Q: What does r2SCAN meta-GGA give for Sn on the Si site (12-fold site) in Cr2Nb2C3Si (P3m1) (25% Sn)?
A: The density of states N(E) averaged over approximately E_F ± 0.4 eV is 0.438 states/eV per atom, the degree of spin polarisation around E_F is 24.76 %, the total spin magnetic moment of the cell is 17.22 μB and the maximum local spin moment is 2.202 μB.

Q: What does r2SCAN meta-GGA give for ZrTaW2C4 (P-1)?
A: The density of states N(E) averaged over approximately E_F ± 0.4 eV is 0.236 states/eV per atom.

Q: What does r2SCAN+rVV10 give for a neutral Cu interstitial in Pt5SSe4Te5 (P3m1) (45-atom cell)?
A: The density of states N(E) averaged over approximately E_F ± 0.4 eV is 0.365 states/eV per atom.

Task: estimate the r2SCAN meta-GGA result for a neutral N vacancy (next to 6 Zr) in Zr4Ti3N7 (P-1) (28-atom cell).
Answer: density of states N(E) averaged over approximately E_F ± 0.4 eV 0.392 states/eV per atom

Q: What does vdW-DF2 give for HfSi2 (C2/c)?
A: The density of states N(E) averaged over approximately E_F ± 0.4 eV is 0.267 states/eV per atom.

Q: What does WC give for Ga on the Cu site in MnPtCu2 (I4/mmm) (25% Ga)?
A: The density of states N(E) averaged over approximately E_F ± 0.4 eV is 0.368 states/eV per atom, the degree of spin polarisation around E_F is -13.61 %, the total spin magnetic moment of the cell is 8.042 μB and the maximum local spin moment is 3.647 μB.

Q: What does r2SCAN meta-GGA give for La6CuSe5 (C2/m)?
A: The density of states N(E) averaged over approximately E_F ± 0.4 eV is 0.615 states/eV per atom.

Q: What does vdW-DF3-opt2 give for BaPdGa (P213)?
A: The density of states N(E) averaged over approximately E_F ± 0.4 eV is 0.682 states/eV per atom.

Q: What does DFT (PBEsol) give for In on the Ga site in MnRh6Ga (Pmmm) (1 in 4)?
A: The density of states N(E) averaged over approximately E_F ± 0.4 eV is 1.052 states/eV per atom, the total spin magnetic moment of the cell is 0.000 μB and the maximum local spin moment is 2.688 μB.

Q: What does r2SCAN+SOC give for ZrAgCu (P-6m2)?
A: The density of states N(E) averaged over approximately E_F ± 0.4 eV is 0.623 states/eV per atom.

Task: estimate the HSE06 hybrid DFT result for a neutral Ti vacancy (site 2 of 2) in Ti6C2NO3 (C2/m) (36-atom cell).
Answer: density of states N(E) averaged over approximately E_F ± 0.4 eV 0.277 states/eV per atom

Q: What does HISS give for a neutral Sr vacancy in SrZn3Ga2 (P6/mmm) (36-atom cell)?
A: The density of states N(E) averaged over approximately E_F ± 0.4 eV is 0.265 states/eV per atom.

Task: estimate the DFT (PBEsol) result for a neutral Al-on-Ru antisite (next to 6 Al and 3 U) in URuAl (P-62m) (27-atom cell).
Answer: density of states N(E) averaged over approximately E_F ± 0.4 eV 1.755 states/eV per atom, degree of spin polarisation around E_F 46.42 %, total spin magnetic moment of the cell 14.78 μB and maximum local spin moment 1.561 μB

Q: What does MS1 give for Sn on the Cu site in B2 PdCu (Pm-3m) (1 in 16)?
A: The density of states N(E) averaged over approximately E_F ± 0.4 eV is 0.692 states/eV per atom.

Task: estimate the HSE12 result for Zn on the Cu site (next to 1 Co, 1 Cu and 6 Sn) in CoAu2Cu3Sn6 (P3m1) (1 in 9).
Answer: density of states N(E) averaged over approximately E_F ± 0.4 eV 0.328 states/eV per atom

Task: estimate the HSE12s result for La3Pt2In3 (P-62m).
Answer: density of states N(E) averaged over approximately E_F ± 0.4 eV 0.542 states/eV per atom